| formula | symmetry | theory | result |
|---|---|---|---|
| Rb2Ag2HfS4 | C222 | revTPSS | calculated Eg^dir 2.439 eV |
| trigonal Al2PSb | P3m1 | PBEsol | atomic volume 25 Å³ per atom |